compound  symmetry  system  theory  result
YNiSn3  No. 57  -  r2SCAN+DMFT at 600 K with a fixed double counting  magnetic ions' share of the states at the poorer edge of the gap by DMFT, taken as 0 if there is no gap or a wide band sets it 0.00 %
CrNb2O3  No. 123  double counting: following, bands: r2scan, kelvin: 600  r2SCAN+DMFT at 600 K  magnetic ions' share of the states at the poorer edge of the gap by DMFT, taken as 0 if there is no gap or a wide band sets it 0.00 %
Fe3Au  Pm-3n  double counting: fixed, bands: r2scan, kelvin: 600  r2SCAN+DMFT at 600 K with a fixed double counting  magnetic ions' share of the states at the poorer edge of the gap by DMFT, taken as 0 if there is no gap or a wide band sets it 0.00 %; mean lasting moment of the Fe atoms by DMFT 2.29 μB
LuFeAl2  No. 63  double counting: fixed, bands: pbesol, kelvin: 600  PBEsol+DMFT at 600 K with a fixed double counting  magnetic ions' share of the states at the poorer edge of the gap by DMFT, taken as 0 if there is no gap or a wide band sets it 0.00 %
LaNb2O6  No. 12  -  r2SCAN+DMFT at 600 K  magnetic ions' share of the states at the poorer edge of the gap by DMFT, taken as 0 if there is no gap or a wide band sets it 0.00 %
Ti7Mn8AlH2  P4/mmm  double counting: fixed, bands: r2scan, kelvin: 600  r2SCAN+DMFT at 600 K with a fixed double counting  magnetic ions' share of the states at the poorer edge of the gap by DMFT, taken as 0 if there is no gap or a wide band sets it 0.00 %
Cr2Zn  No. 164  u: 5.2, double counting: fixed, kelvin: 600  PBEsol+DMFT at 600 K with U = 5.2 eV and a fixed double counting  magnetic ions' share of the states at the poorer edge of the gap by DMFT, taken as 0 if there is no gap or a wide band sets it 0.00 %
Co2ZnSi  No. 123  -  PBEsol+DMFT at 600 K with a fixed double counting  magnetic ions' share of the states at the poorer edge of the gap by DMFT, taken as 0 if there is no gap or a wide band sets it 0.00 %